First-principles data

1. LaHBrCl (R3m): r2SCAN+rVV10 shifted to the HSE06 gap refractive index in the long-wavelength limit 1.98, electronic part of the relative permittivity (εel) 3.91, index of refraction at 589 nm 2.03, long-wavelength Δn 0.101, birefringence at 589 nm 0.114, Abbe no. 28
2. hexagonal Hf-Ni-Au-Zn compound Hf3Ni2AuZn3 (P-62m): r²SCAN shear modulus 65.1 GPa, Young modulus 171 GPa, Poisson ratio 0.31, mass per unit volume 12.1 g/cm3, bulk modulus −V(∂P/∂V) 151 GPa, elastic anisotropy (universal index) 0.51
3. orthorhombic Ca-Mg-Ni-In compound CaMgNi2In4 (Amm2): r²SCAN unscreened plasma frequency 4.70 eV, Fermi-surface rms average of vF 6.51 ×10⁵ m/s, interconnect figure of merit ρλ 15.3 ×10⁻¹⁶ Ω m², lowest free-carrier plasma energy 4.04 eV, highest plasma frequency ωp in any direction 5.21 eV, ρ0λ along the best axis 12.6 ×10⁻¹⁶ Ω m²
4. LaPdAu2Zn2 (Cmmm): r²SCAN unscreened plasma energy of the conduction electrons 5.57 eV, smallest principal Drude plasma energy ħω_p 4.56 eV, energy of the lowest plasmon mode 9.27 eV, plasmonic quality factor −ε1/ε2 at 633 nm 0.85, solar absorptance of an opaque sample 34 %, light transmittance τv of a 10 nm layer 43 %